DFT results

amorphous InGaZnO4 (cooled at 3 K/ps), O atom (bonded to 3 In and 1 Ga; 3.81 Å from the defect) at an O vacancy holding one H (charge -1; as H on metal; the missing O was bonded to 3 Ga; nearest metals Ga at 1.9 Å, Ga at 2.4 Å, Ga at 2.5 Å, Ga at 2.7 Å and Zn at 3.4 Å) by HSE06 on r²SCAN geometries (remark: such values missed their lab check; a learned potential made the glass; it may ionize in a larger cell; metals trap two of the electrons, and in HSE06 such forms are almost never as stable as charge +1; the sign means little, as η is near 1) → ¹⁷O quadrupolar coupling constant C_Q -3.03 MHz
α-quartz SiO2 in P3_221, defect pair of an interstitial H atom and C at the Si position, lowest-energy configuration for each charge state by r2SCAN (remark: not checked against measurements) → minimum principal component of the elastic dipole tensor, charge state +1, Fermi level at the valence band maximum (positive for expansion) -6.5 eV, elastic dipole tensor, middle principal component, q = +1, EF at VBM, positive if the defect expands the lattice -5.9 eV, largest principal elastic dipole component, q = +1, Fermi level referenced to and set at the VBM (positive sign for lattice dilation) 2.8 eV